At the PBE level, PtSTe (#156) shows a DOS within ~0.4 eV of EF of 0.262 states/eV per atom.
According to r²SCAN, YAgMg (P63/mmc) has a DOS within ~0.4 eV of EF of 0.733 states/eV per atom.
According to LDA, L10 PdPt (superlattice period 1 + 1) (remark: doubtful) has a DOS within ~0.4 eV of EF of 1.482 states/eV per atom.
At the LDA level, ZrTiSe₂S₂ (#156) (superlattice period 4 + 4) shows a DOS within ~0.4 eV of EF of 0.248 states/eV per atom.
At the r²SCAN level, Sr₂TaSnO₆ (#123) shows a DOS within ~0.4 eV of EF of 0.244 states/eV per atom.
According to PBEsol, TaCrP₂ (#44) has a DOS within ~0.4 eV of EF of 0.591 states/eV per atom.
At the r²SCAN level, Zr2TaNbN4 (Cm) (1 + 1 superlattice) shows a DOS within ~0.4 eV of EF of 0.336 states/eV per atom.
At the PBE level, AgPtCuAl (P4/mmm) (1 + 1 superlattice) shows a DOS within ~0.4 eV of EF of 0.288 states/eV per atom.
According to PBEsol, W₂N (#166) has a DOS within ~0.4 eV of EF of 0.544 states/eV per atom.
At the PBEsol level, TiWAl₂Co₂ (#44) (superlattice period 1 + 1) shows a DOS within ~0.4 eV of EF of 1.160 states/eV per atom.
At the PBE level, KLaSb (#44) shows a DOS within ~0.4 eV of EF of 0.632 states/eV per atom.
At the LDA level, TiNbSiGe (Pmm2) shows a DOS within ~0.4 eV of EF of 0.601 states/eV per atom.
According to PBE, Ti₂TaNbRu₄ (#123) (superlattice period 2 + 2) has a DOS within ~0.4 eV of EF of 0.748 states/eV per atom.
According to PBE, MnFeCoNi₂ (#6) (superlattice period 1 + 1) has a DOS within ~0.4 eV of EF of 1.231 states/eV per atom, a near-EF spin polarization of -29.75 % and a maximum site-projected spin moment of 3.126 μ_B.
At the LDA level, Pb2ZrRuO6 (R3m) shows a DOS within ~0.4 eV of EF of 0.356 states/eV per atom, a near-EF spin polarization of -44.27 % and a maximum site-projected spin moment of 1.311 μ_B.
At the LDA level, MoNi₃ (#59) shows a DOS within ~0.4 eV of EF of 0.774 states/eV per atom.
At the PBEsol level, Hf₂CN (#12) shows a DOS within ~0.4 eV of EF of 0.227 states/eV per atom.
At the PBEsol level, CrMo (#65) (superlattice period 3 + 3) shows a DOS within ~0.4 eV of EF of 0.811 states/eV per atom, a Drude plasma energy ħω_p averaged over directions of 6.806 eV and a direction-averaged resistivity scaling figure of merit (ρ0λ) of 6.745 10⁻¹⁶ Ω m².
According to r²SCAN, HfMoV2O8 (C222) (1 + 1 superlattice) has a DOS within ~0.4 eV of EF of 0.389 states/eV per atom, a near-EF spin polarization of 96.62 % and a maximum site-projected spin moment of 1.568 μ_B.
According to LDA, MnCdAsI (#156) has a DOS within ~0.4 eV of EF of 0.554 states/eV per atom, a near-EF spin polarization of -24.25 % and a maximum site-projected spin moment of 3.825 μ_B.
According to PBEsol, TaGeSi (#43) has a DOS within ~0.4 eV of EF of 0.352 states/eV per atom.
At the PBE level, Mo2PtAg (Pmm2) shows a DOS within ~0.4 eV of EF of 0.682 states/eV per atom.
At the r²SCAN level, RuIrCo (#156) shows a DOS within ~0.4 eV of EF of 1.047 states/eV per atom, a near-EF spin polarization of -20.13 % and a maximum site-projected spin moment of 1.798 μ_B.
According to revPBE, HfZrTi2N2 (Pm) (1 + 1 superlattice) has a DOS within ~0.4 eV of EF of 0.517 states/eV per atom.
According to PBEsol, Zr2AlAsTe2 (P-4m2) has a DOS within ~0.4 eV of EF of 0.226 states/eV per atom.
According to revTPSS, TiVSiGe (#59) (superlattice period 1 + 1) has a DOS within ~0.4 eV of EF of 0.614 states/eV per atom.
According to PBE, Mn₂FeCoPt₂Ni₂ (#99) (superlattice period 2 + 2) has a DOS within ~0.4 eV of EF of 1.024 states/eV per atom, a near-EF spin polarization of -34.13 % and a maximum site-projected spin moment of 3.429 μ_B.
At the SCAN level, Cd2AsH (P4/mmm) shows a DOS within ~0.4 eV of EF of 0.214 states/eV per atom.
At the LDA level, Ru2Ni (P-3m1) shows a DOS within ~0.4 eV of EF of 1.292 states/eV per atom.
At the PBE level, Pt6SbAs (I4mm) (1 + 1 superlattice) shows a DOS within ~0.4 eV of EF of 0.471 states/eV per atom.
According to PBEsol, YbRbSSe (#160) has a DOS within ~0.4 eV of EF of 1.387 states/eV per atom.
At the r²SCAN level, Co4Mn2TiSb (P4/mmm) (1 + 1 superlattice) (remark: doubtful) shows a DOS within ~0.4 eV of EF of 0.223 states/eV per atom, a near-EF spin polarization of 88.55 % and a maximum site-projected spin moment of 3.656 μ_B.